Simulation summary

## Cd₄Zn₂S₃Se₃ (P3m1), shear strain of +4.5% between the [11-20] and [0001] directions
Stillinger-Weber (force field) results
strain energy Es: 4.954 meV atom⁻¹
shear stress: 1.460 GPa